Within r²SCAN+rVV10 shifted to the HSE06 gap, KYP$_2$Se$_6$ (P2$_1$2$_1$2$_1$) is found to have a refractive index at 589 nm (along a) of 2.74, a refractive index at 589 nm (along b) of 2.68 and a refractive index at 589 nm (along c) of 2.75.